Simulation summary

| compound | symmetry | system | experiment | method | remark | result |
|---|---|---|---|---|---|---|
| Fe3Ir | #166 | - | - | DFT (r2SCAN) | - | cell volume per atom 12.8 Å³/atom |
| H4POI | Cm | - | - | r2SCAN+D4 | - | computed min. direct gap 3.41 eV |
| Pt2CrO6 | #12 | - | - | r2SCAN+U | the magnetic order is undecided | largest local moment 2.09 Bohr magnetons; net magnetization 0.24 T; abs(P(EF)) 86 %; min(E_non-FM) − EFM 1 meV per magnetic atom |
| ZrPt4 | #87 | - | - | DFT-PBE | - | net magnetization 0.00 Bohr magnetons per atom |
| BaSb2O6 | #193 | - | - | DFT (r2SCAN) | - | computed min. direct gap 4.05 eV |
| Cs2PtAs4 | #131 | - | - | DFT (r2SCAN) | - | net magnetization 0.00 Bohr magnetons per atom |
| MgHg2 | I4/mmm | compare: mixture | - | RPBE against the same mixture | - | ΔE_RPBE vs. competing-phase mixture 116 meV atom⁻¹ |
| Tl2Pb2Se3 | #166 | - | - | r2SCAN+rVV10 | - | shear modulus G 16 GPa; tensile modulus 42 GPa |
| ZnZrF6 | #148 | - | - | DFT (r2SCAN) | - | cell volume per atom 14.7 Å³/atom |
| U2BeSi | #31 | - | - | DFT (r2SCAN) | - | E_form -0.17 eV atom⁻¹ |
| SbI3 | P63/mmc | - | SbI3 (R-3): band gap = 2.3 eV | HSE06+D3 | - | computed band-gap energy 2.23 eV |
| TiCl3 | #2 | - | - | r2SCAN+rVV10 | - | computed min. direct gap 0.50 eV |